Q: What does ωB97X-D3(BJ) give for gaseous MoCl(CO)5⁺ (triplet, cation of: pentacarbonylchloromolybdenum)?
A: The widest C–Mo–Cl angle is 180 °.

Q: What does ωB97X-D3(BJ) give for gaseous MoCl(CO)5 (name: pentacarbonylchloromolybdenum)?
A: The widest C–Mo–Cl angle is 180 °.